DFT results

* isolated zirconium in 2-nm-thick HfO2 atop 1.4-nm-thick SiO2: HSE06 trap levels in a multiphonon trap-assisted tunnelling and Tsu-Esaki device model log10 of the gate leakage current density in A/cm² -3.35